First-principles data

La2Pt3Si5 (space group Ibam)
functional: DFT-r2SCAN
Vzz at the La nucleus: -5.27 ×10²¹ V/m²
(Vxx − Vyy)/Vzz at the La site: 0.45
La quadrupolar coupling magnitude: 26.3 MHz
highest nuclear quadrupole resonance frequency of lanthanum: 5.51 MHz

KFeIrP2 (space group I-4m2)
functional: DFT-r2SCAN
Vzz at the P nucleus: 2.80 ×10²¹ V/m²
(Vxx − Vyy)/Vzz at the P site: 0.08